First-principles data

At the r2SCAN+rVV10 level, parallel bilayer of ZnCl<sub>2</sub> in the CdI<sub>2</sub> structure on PtS<sub>2</sub>, stacking AbC–BcA (bottom-up stacking notation, uppercase anions, strained into a commensurate 1×1 cell) (remark: not checked against measurements) shows an energy relative to AbC AbC stacking of -2.38 meV per unit cell, an interlayer spacing between the facing atomic planes of 3.107 Å, an electrostatic potential step (vacuum above minus below) of 126.3 mV, an interlayer breathing mode of rigid layers of 33.1 cm-1 and an electron transfer from the lower layer to the upper of -3.37 ×10¹² cm⁻². At the r2SCAN+rVV10//rev-vdW-DF2 level, H2O2 adsorbed on Ir(111) precovered with 2.9 CH2CHCH2 per nm² (1.03 nm² cell) (remark: the same calculation in rev-vdW-DF2 missed its lab check on clean surfaces; it binds differently on the clean surface) shows a change in adsorption energy from the clean surface (positive if weaker) of 0.13 eV. At the HSE06 at r2SCAN's lattice level, a pair made of substitutional phosphorus on the nitrogen site and substitutional arsenic on the nitrogen site (PN–AsN) in wurtzite GaN (charge 0, C1 symmetry, local vibrational mode: the 3rd highest of 3, mainly a stretch of Ga-P, in a phonon gap) (remark: its lab check passed, but had no case like this) shows a harmonic wavenumber of 474 cm-1. At the PBE0-D3(BJ)//ωB97X-D3(BJ) level, an intermediate of the gas-phase protolysis RuCp2 + PH3 → Ru(PH2)Cp + CpH (singlet, whose only reacting bonds are the old Ru-C and the new Ru-P, off the path) (remark: not checked against measurements) shows an enthalpy at 298 K relative to the separated reactants of 137.1 kJ/mol. According to r2SCAN, an O atom (bonded to 2 In and 1 Ga; 3.25 Å from the defect) at an O vacancy holding two H (charge +2; as one H on metal and a hydroxyl; the missing O was bonded to 1 In and 2 Ga; nearest metals Ga at 1.8 Å, Ga at 2.0 Å, In at 2.6 Å, In at 3.3 Å and In at 3.3 Å) in a-In-Ga-O (cation ratio In:Ga = 2:1) (remark: not checked against measurements; a learned potential made the glass; includes a lasting rearrangement of the glass; without the cell's charged background, about 0.2 eV higher per unit of positive charge; with the core hole its sign may differ) has an initial-state O 1s binding-energy shift (relative to its element's mean in the defect-free film) of 0.30 eV and an initial-state O 1s binding-energy shift (relative to the same atom without the defect) of 0.00 eV. According to r2SCAN with HSE06 band edges, interstitial B in CuAu-ordered GaAlAs2 (P-4m2) (an ordered alloy) (remark: a lower state may be missing; a charge may not be stable) has a transition level above valence band (+1/0) of 1.13 eV, a transition level below conduction band (+1/0) of 0.72 eV, a transition level above valence band (0/-1) of 1.26 eV and a transition level below conduction band (0/-1) of 0.58 eV. According to PBEsol on HSE06 geometries, a pair made of lithium in an interstitial position and substitutional germanium on the silicon site (Li<sub>i</sub>–Ge<sub>Si</sub>) in α-quartz SiO<sub>2</sub> (No. 154) (charge 0, spin 1/2, about C1 symmetry, nucleus: O with 1 Si at 1.61 Å, 1 Li at 1.87 Å and 1 Ge at 1.88 Å, 1.88 Å from the atom with the most spin) (remark: this charge is never the stable one) has an isotropic ¹⁷O hyperfine coupling a of -32.2 MHz, an axial ¹⁷O hyperfine coupling b (A∥ = a + 2b) of -2.31 MHz, a quadrupole coupling eQVzz/h of ¹⁷O of -5.45 MHz and a net spin on the atom (in its Voronoi cell) of 0.016 electrons. According to RPBE, an ordered alloy with In substituting for 1 of 16 Mo atoms in Mo (No. 229) (uncharged Mo<sub>15</sub>In ordered cell, symmetry Pm-3m, pulled along [100] under uniaxial stress) has a true tensile stress (at 1% tensile strain) of 2.84 GPa, a true tensile stress (at 2.5% tensile strain) of 6.77 GPa, a true tensile stress (at 5% tensile strain) of 12.4 GPa, a true tensile stress (at 7.5% tensile strain) of 16.9 GPa, a true tensile stress (at 10% tensile strain) of 19.7 GPa and a true tensile stress (at 11.2% tensile strain) of 20.3 GPa.